Computed values

rhombohedral BiMg₂RhO₆ (#146) / r2SCAN shifted to the HSE06 gap / refractive index n (λ → ∞) 2.99 / electronic dielectric constant 8.95 / refractive index at a wavelength of 589 nm 4.61 / Δn (long-wavelength limit) 0.087 / Δn(589 nm) 2.287 / direct optical absorption onset E_onset at 1 μm⁻¹ 1.27 eV
monoclinic V₂O(BO₃) (#14) / r2SCAN+U / bulk modulus 171 GPa
Pd12CuAl3 (P4/mmm) / DFT-r2SCAN / palladium 4d occupation number per atom 9.3 / occupied Pd 4d band center relative to the Fermi level -2.83 eV / copper 3d occupation number per atom 9.7 / occupied Cu 3d band center relative to the Fermi level -2.28 eV / aluminum 3p occupation number per atom 1.9 / occupied Al 3p band center relative to the Fermi level -3.95 eV
wurtzite AlAs (#186) / DFT-r2SCAN / As quadrupolar coupling magnitude 5.79 MHz / highest nuclear quadrupole resonance frequency of arsenic 2.89 MHz
monoclinic CdZn₂F₆ (#12) / DFT-r2SCAN / density-of-states mass of conduction electrons 0.47 m_0 / effective density of states in the conduction band at 300 K 8.2e+18 cm^-3 / energy separation between the two lowest conduction bands 3.93 eV / hole effective mass 3.6 m_0 / density of states effective mass of holes 10 m_0 / effective density of states in the valence band at 300 K 8.5e+20 cm^-3
Ba2Co(AsO4)2 (P-1) / r2SCAN+U shifted to the HSE06 gap / direct optical absorption onset E_onset at 1 μm⁻¹ 5.63 eV / calculated absorption onset energy minus bandgap 0.93 eV / direct optical absorption onset E_onset at 10 μm⁻¹ 6.53 eV / absorption coefficient at 589 nm from direct transitions 0.00 per μm / ideal solar cell efficiency η (thickness L = 0.5 μm, direct absorption) 0.0 %
orthorhombic Y₂CuB₂ (#65) / DFT-r2SCAN / real part of the dielectric constant at a wavelength of 633 nm 1.4 / ε″(633 nm) 7.3
monoclinic Bi₄MgO₉ (#13) / DFT-r2SCAN / slope of Eg versus pressure 10.2 meV/GPa / calculated band gap volume deformation potential -0.92 eV / bulk modulus of elasticity 89.5 GPa
orthorhombic BaHoFe₂O₅ (#51) / r2SCAN+U (remark: 4f levels left out) / distance to the convex hull 14 meV per atom / density 7.04 g cm⁻³ / net magnetic moment excluding 4f moments 0.00 μB per formula unit
Li4RhGeO6 (C2) / DFT-r2SCAN / hole effective mass mh* at 3° from [100] 2.2 m_0 / hole effective mass along [010] 4.9 m_0 / mh* (3° from c*) 5.8 m_0
monoclinic ordered Na₁.₅Li₀.₅PuO₃ (#12) / r2SCAN+U / atomic volume 13.5 Å³ per atom
orthorhombic Ni₃Pd₂In₈ (#65) / DFT-r2SCAN / ħω_p (intraband, unscreened) 6.03 eV / minimum unscreened ħω_p over polarizations 5.76 eV / first (lowest) plasmon energy 12.15 eV / plasmonic quality factor −ε1/ε2 at 633 nm 0.14 / opaque-surface solar absorptance α_sol 32 % / fraction of daylight transmitted by a 10-nm-thick film 28 %